Crystal & Symmetry & System & Method & Remark & Result \\
\hline
Ru2Al3 & I4/mmm & interstitial O & PBEsol + defect scattering theory & not checked against measurements & Δρ_0,avg/c in the dilute limit 23.9 μΩ cm per at.% \\
gaseous SeCl3 & - & name: selenium trichloride & ωB97X-D3(BJ) & - & zero-point energy 0.092 eV \\
BN & F-43m, cubic & Ta incorporated on the B sublattice, charge q = 0, 2S = 2, n_def = 1×10²⁰ cm⁻³ & HSE06 (partly with r²SCAN force constants) + T-matrix and Boltzmann transport & the same calculation in r2SCAN missed its lab check; leaves out scattering by the defect's spin or reorientation; the force constants are rough & mean inverse phonon lifetime at 3 THz from the defect mass difference alone 8.3 ns⁻¹; mean inverse phonon lifetime at 4 THz from the defect mass difference alone 66 ns⁻¹; mean inverse phonon lifetime at 6 THz from the defect mass difference alone 710 ns⁻¹; mean inverse phonon lifetime at 8 THz from the defect mass difference alone 120 ns⁻¹; mean inverse phonon lifetime at 12 THz from the defect mass difference alone 57 ns⁻¹; mean inverse phonon lifetime at 16 THz from the defect mass difference alone 55 ns⁻¹ \\
In-Ga-Zn oxide (amorphous, 2:2:1 metal atomic ratio) & - & O atom (bonded to 1 In and 2 Ga at 1.82 to 2.25 Å), melt-quench model no. 7, without defects & r²SCAN & such values missed their lab check; a learned potential made the glass & C_Q (e²qQ/h) of ¹⁷O 4.44 MHz; η (EFG) 0.77 \\
MoOI3(ads) → MoI3(ads) + O(ads) on the Mo(110) surface & - & - & RPBE//rev-vdW-DF2 & this method puts whole depositions too far uphill; a bond is so stretched that an adsorbate may be little more than its pieces & reaction energy with each species adsorbed separately -0.52 eV \\
monoclinic HfO2 & - & C incorporated on the O sublattice complexed with H in an interstitial position, charge 0, spin 1/2, on the O site with 3 Hf at a mean 2.08 Å, about C1 symmetry, nucleus: O with 4 Hf at 2.12 to 2.25 Å, 2.62 Å from the atom with the most spin & r²SCAN on HSE06 geometries & this charge is never the stable one & ¹⁷O quadrupole coupling constant -0.70 MHz; Voronoi atomic spin population ρ 0.023 electrons \\
TiSi2 & Cmcm, orthorhombic & randomly located silicon vacancy defects (V_Si), Si-site fraction 18%, overall site fraction 12.1/100 & GGA-PBEsol & - & density ρ 3.85 g/cm3; (V − V_perfect)/V_perfect at equal number of lattice sites (uncertainty ≥ 0.5 pp) -3.3 % \\
non-crystalline Ga-Zn oxide of metal composition Ga:Zn = 1:2 & - & H atom (neighbours Zn at 1.74 Å (which has 4 O), Zn at 1.83 Å (4 O), Zn at 1.87 Å (4 O); nearest O at 2.28 and 2.35 Å) at interstitial H (charge 0; as H on metal; nearest metals Zn at 1.7 Å, Zn at 1.8 Å, Zn at 1.9 Å, Zn at 2.8 Å and Zn at 3.5 Å) & LAK on r²SCAN geometries & a learned potential made the glass; the structure isn't a minimum in HSE06; this form is never the stable one in HSE06 & ¹H isotropic hyperfine parameter a 574 MHz; principal value of A(¹H) with the smallest magnitude 572 MHz; ¹H hyperfine interaction along the principal axis of second-strongest coupling 574 MHz; ¹H A-tensor principal value (largest by absolute value) 576 MHz \\
TiN(001)/amorphous Al2O3/TiN(001) MIM structure & - & the stack's interface 2 & HSE & one small model of the interface; this method failed its lab check on electron barriers & p-type SBH, E_F − E_VBM(oxide) 4.49 eV \\
pristine RuAl(110) & - & surface Ru atom (bonded to 6 Al and 4 Ru, and to O and C of the adsorbate; 0.1 Å above the adsorbate-free surface's top heavy atom) beside reacted Co(CO)3(NO) (split into C2CoNO3 (on Al and Ru) and CO (on Ru)), coverage 1.00 × 10¹⁴ cm⁻² & PBEsol ΔSCF on r²SCAN+rVV10 geometries & its lab check passed, but had no case like this; other products may be lower & Ru 3d5/2 CLS relative to the substrate component 0.10 eV \\
the reaction Co(CH2CHCH2)(CO)3* → Co(CH2CHCH2)(CO)2* + CO* on Co/Si-terminated CoSi(100) & - & - & harmonic transition-state theory on r²SCAN+rVV10//rev-vdW-DF2 & the same calculation in rev-vdW-DF2 missed its lab check on barriers; the energy of spin polarization is rev-vdW-DF2's; the slab's lower magnetic state isn't used & log10(k_1/s⁻¹), forward step, T = 200 °C 9.3; log10(k_1/s⁻¹), forward step, T = 300 °C 10.1; log10(k_1/s⁻¹), forward step, T = 400 °C 10.7 \\
Bi/1H-MoS2 free-standing monolayer with one S2 double vacancy, both S atoms of a column removed (one Bi atom) & - & - & rev-vdW-DF2 on r²SCAN+rVV10 geometries & not checked against measurements & out-of-plane migration barrier through the layer from the landing site 4.52 eV \\
the gas-phase dissociative ionization e⁻ + ScBr2(NH2) → ScBr(NH2)⁺ + Br + 2 e⁻ & - & - & CCSD(T)//ωB97X-D3(BJ) & not checked against measurements & 0 K thermochemical threshold energy 11.17 eV \\
neutral Rb atom interacting with a neutral Pd atom in vacuum & - & lowest state found, positive when the dipole vector (− to +) points toward Pd & scalar-relativistic r²SCAN & - & dipole moment function μ(R) at R = 0.7 Å -2.96 D; dipole moment function μ(R) at R = 0.8 Å -2.07 D; dipole moment function μ(R) at R = 0.9 Å -1.84 D; dipole moment function μ(R) at R = 1 Å -2.13 D; dipole moment function μ(R) at R = 1.1 Å -2.44 D; dipole moment function μ(R) at R = 1.2 Å -2.84 D \\
beta-Si3N4 & - & C incorporated on the Si sublattice complexed with Ti incorporated on the Si sublattice, charge 0, Cs symmetry, local vibrational mode: the 2nd highest of 2, mostly of atoms other than the defect's C, in a phonon gap & RPBE at r²SCAN's lattice & its lab check passed, but had no case like this; may lie within the host's longitudinal optical band & harmonic vibrational frequency 768 cm-1 \\
neutral Sc atom interacting with a neutral Se atom in vacuum & - & lowest electronic state found, classical scattering, repulsive part of the potential, vs. center-of-mass energy & scalar-relativistic MP2 & not checked against measurements; less sure, as one determinant describes the pair poorly & diffusion cross section at 100 eV 3.98 Å²; diffusion cross section at 300 eV 2.37 Å²; diffusion cross section at 1000 eV 1.17 Å²; diffusion cross section at 3000 eV 0.578 Å² \\
the gas-phase ligand exchange RuCl4 + BH3 → RuHCl3 + BH2Cl & - & - & ωB97X-D3(BJ) & a ground state's spin is unsure & entropy of reaction at 298 K and 1 bar 23.6 J/(mol K); zero-point energy correction to the reaction enthalpy 4.7 kJ/mol \\
Cu(CH3N(CH3)CH2C(CH3)O)(dmap) adsorbed on Cu(111) & - & dmap: 1-dimethylamino-2-propoxide & r²SCAN+rVV10//rev-vdW-DF2 & the same calculation in rev-vdW-DF2 missed its lab check & formation energy relative to Cu(s), CH4(g), H2O(g), NH3(g) and H2(g) 9.32 eV \\
iodine transfer from adsorbed SiIN(CH3)2 to the Si-terminated TiSi(210) surface (b < c < a setting) to form adsorbed SiN(CH3)2 & - & - & optB88-vdW//rev-vdW-DF2 & the same calculation in rev-vdW-DF2 missed its lab check; the top lies below the separated reactants or products & activation barrier relative to the adsorbed reactant 0.00 eV \\
gas-phase reaction SbCl2(OiPr) → SbCl2 + OiPr & - & - & ωB97M-V//PBE0-D3(BJ) & not checked against measurements & ΔH_diss(298 K) of the bond 309.4 kJ/mol; Gibbs energy change on reaction at 298 K and 1 bar 254 kJ/mol; Gibbs energy change on reaction at 500 K and 1 bar 214 kJ/mol; Gibbs energy change on reaction at 700 K and 1 bar 174 kJ/mol \\
SiF4(cr) & - & molecular crystal, I-43m, Z = 1 per primitive cell, hypothetical packing taken from the Ge analogue & rev-vdW-DF2 & this method missed its lab check on differences between like compounds & ΔZPE of sublimation -1.9 kJ/mol \\
aqueous-phase Si–N bond cleavage by H2O in the silicon nitride model cluster Si(NH2)2F-N(SiH3)2 & - & in neat water with 3 additional explicit waters, associative route & B3LYP-D4/C-PCM & this method missed its lab check; probably overstates the barrier, as another protonated group would leave first; ωB97M-V's Si-N barriers are far below those from measured etch rates & ΔG(lower → upper point) at T = 25 °C using the barrier-determining pair from ωB97M-V 67.1 kJ/mol \\
Si₂N dangling-bond center near the Si(001)–Si2N2O interface after H addition & - & depth in a-Si2N2O = 4.7 Å, relative to interface 2 & HISS & one site in one model; a lower structure may be missing; not checked against measurements & hydrogen binding energy (positive when bound, relative to the free atom) for a charge-conserving reaction at q = 0 5.19 eV; energy required to remove H as a free atom with E_F at the top of the Si valence band 5.11 eV; binding energy relative to an isolated H atom with the Fermi level at Si midgap (positive = bound) 4.41 eV; binding energy relative to an isolated H atom with the Fermi level at the Si conduction band minimum (positive = bound) 3.70 eV \\
ferroelectric orthorhombic (Pca2_1) HfO2(111) sandwiched between short-circuited N-terminated VN(111) electrodes & - & single-domain slab with 6 cation planes, rock-salt-structured VN strained to match it, abrupt contacts, P = 0 for cubic fluorite & r²SCAN+rVV10 & not checked against measurements; the electrode is strained by up to 7.3%; an electrode reconstructed & out-of-plane polarization change ΔP_z from cubic fluorite to the film-center structure at zero field 34.2 μC cm⁻²; out-of-plane lattice strain in the center of the film relative to bulk under the same in-plane strain -0.1 % \\
NbReSi & Ima2, orthorhombic & relaxed using the r2SCAN functional, c the shortest axis and b the longest & r²SCAN & - & ballistic-limit conductance per cross-sectional area, current crossing the (111) plane 0.204 ×10¹⁵ S/m² \\
low-density a-InGaZnO4 model with ρ = 4.75 g·cm⁻³ & - & O atom (bonded to 2 In and 1 Ga at 1.91 to 2.12 Å), melt-quench model no. 8, without defects & LAK on r²SCAN geometries & such values missed their lab check; a learned potential made the glass & C_Q (e²qQ/h) of ¹⁷O 5.70 MHz \\
wurtzite Al0.67Sc0.33N containing 8.33 at.% lanthanum relative to total cations & - & film orientation (0001), -3% biaxial strain, Al28Sc16La4N48 simulation cell, one quasi-random structure & r²SCAN+rVV10 & - & volume/cation 23.76 Å^3; axial ratio 1.629; internal parameter u averaged over the cell 0.3824; in-plane film stress, averaged over the two in-plane directions (tensile > 0) -8.5 GPa \\
YGaI & P-3m1, trigonal & relaxed using the r2SCAN functional & GGA-PBEsol & without dispersion, so weakly bound layers or chains may lie too far apart & resistivity–mean free path product for transport along a, constant-λ approximation 60.9 ×10⁻¹⁶ Ω m²; c-axis ρ₀λ figure of merit in the constant-mean-free-path approximation 192 ×10⁻¹⁶ Ω m²; ratio λ/⟨σ⟩ of mean free path to direction-averaged conductivity (constant λ) 78.8 ×10⁻¹⁶ Ω m² \\
vapor-phase NbO(NH2)2 splitting into neutral NbO(NH2) and NH2 fragments & - & - & B2GP-PLYP-D3(BJ)//ωB97X-D3(BJ) & not checked against measurements & BDE at 0 K 4.56 eV \\
clean NiSi(010) surface (indexed in Pnma with b as the shortest axis) & - & C atom (bonded to 3 H and N; one of 2 alike) of intact adsorbed SiMe3(NMe2), coverage 0.89 × 10¹⁴ cm⁻² & r²SCAN on r²SCAN+rVV10 geometries & the thin slab distorts; the surface is metastable, as it has a lower form & ground-state QTAIM charge of C 0.25 e; q_Bader(C) with the core hole (hole charge included) -0.83 e; Bader electrons gained by the adsorbate upon core-hole creation (overestimates the charge transfer) 0.39; range (max − min) of C 1s shifts over like atoms in the initial-state approximation 0.10 eV \\
V_O defect in the interface region of a-Al2O3 on a-InGa3Zn2O8 & - & 3.0 Å from interface 1 in a-Al2O3, coordinated by 3 Al & HSE & one site in one model; one charge is only metastable; a nearby site is lower; a lower state of another sort isn't counted; a lower structure may be missing; this method missed its lab check & +2/0 CTL referenced to the VBM of amorphous Al2O3 2.58 eV; (+2/0) charge transition level below the CBM of amorphous Al2O3 2.86 eV \\
In-Ga-Zn oxide (amorphous, 1:1:4 metal atomic ratio) & - & O atom (bonded to 1 Ga and 3 Zn; 3.03 Å from the defect) at interstitial H (charge +1; as a hydroxyl; nearest metals Zn at 2.4 Å, Ga at 2.5 Å, Zn at 2.7 Å, Zn at 2.7 Å and Zn at 2.7 Å) & r²SCAN & such values missed their lab check; a learned potential made the glass; includes a lasting rearrangement of the glass & C_Q (e²qQ/h) of ¹⁷O -2.46 MHz; η (EFG) 0.66 \\